Calculated properties

Q: What does the learned potential PET-MAD, at its own relaxed structure and not DFT's give for ZrRuSe [P4/nmm]?
A: The volume V after geometry optimisation with a machine-learned force field is 19.00 Å³ per atom, the MLFF-predicted E_form after MLFF relaxation is -0.747 eV per atom and the ML-potential decomposition energy (negative if stable, all structures relaxed with the same potential) is 313 meV atom⁻¹.

Q: What does the learned potential PET-OMATPES, at its own relaxed structure and not DFT's give for Ba₅NiCuAg₃ [Cmc2₁]?
A: The volume V after geometry optimisation with a machine-learned force field is 34.05 Å³ per atom, the MLFF-predicted E_form after MLFF relaxation is -0.200 eV per atom and the ML-potential decomposition energy (negative if stable, all structures relaxed with the same potential) is 34 meV atom⁻¹.

Task: estimate the the learned potential PET-OMATPES, at its own relaxed structure and not DFT's result for Ti₂V₆N₇ [Fm3̄m].
Answer: volume V after geometry optimisation with a machine-learned force field 9.28 Å³ per atom, MLFF-predicted E_form after MLFF relaxation -1.330 eV per atom and ML-potential decomposition energy (negative if stable, all structures relaxed with the same potential) 102 meV atom⁻¹

Task: estimate the the learned potential PET-OMATPES, at its own relaxed structure and not DFT's result for Na₃VO₄ (trisodium orthovanadate) [R3c].
Answer: volume V after geometry optimisation with a machine-learned force field 13.82 Å³ per atom, MLFF-predicted E_form after MLFF relaxation -2.294 eV per atom and ML-potential decomposition energy (negative if stable, all structures relaxed with the same potential) 27 meV atom⁻¹
Experimentally, Na3VO4 (phase not stated) has a formation enthalpy of -420 kcal/mol (298 K).